According to PBE+D3(BJ), W2Mo2S5Se3 in Pm (+1.2% [100] uniaxial strain) has a directional harmonic mean hole mass ⟨1/m_h*⟩⁻¹ of 0.759 mₑ, an energy difference ΔE with respect to the unstrained lattice of 1.608 meV atom⁻¹ and a uniaxial stress (tension positive) of 2.425 GPa.